At the r2SCAN meta-GGA level, YAg2Al (P63/mmc) shows a mean atomic volume of 20.4 Å³/atom.
At the r2SCAN meta-GGA level, InAl4P4As (R3m) (-2% uniaxial strain along [1-100]) shows a unit-cell parameter a of 3.908 angstrom, a lattice constant c of 48.73 angstrom, a calculated density of 3.216 g/cm³, an average nearest-neighbor distance of 2.387 angstrom, a minimum first-shell coordination distance d_min of In of 2.481 angstrom and a largest In–ligand distance in the first coordination shell of 2.551 angstrom.
At the PBEsol+U level, BaNi3 (R-3m) shows a density of electronic states g(E) within roughly 0.2 eV on either side of the Fermi level of 0.930 states/eV per atom and an avg. Fermi velocity vF of 2.714 10⁵ m/s.
At the DFT (PBEsol) level, Mo₃B₄ (Immm) shows a Debye temperature derived from elastic moduli of 753.9 K.
At the PET-MAD-S 1.6 (machine-learned potential) level, CdBeSSe (P3m1) shows a ΔEf of -0.84 eV atom⁻¹.
At the DFT (PBEsol) level, Sr4IrAu (P4/mmm) shows a mean atomic volume of 32.7 Å³/atom.
According to DFT (PBEsol), NaGeAs (P3m1) (remark: doubtful: the gap is so narrow that the bands may be inverted) has a me* of 0.21 m_0.
At the PET-OMat-S (machine-learned potential) level, V3Mo3Sb2 (R32) shows a mean atomic volume of 15.8 Å³/atom.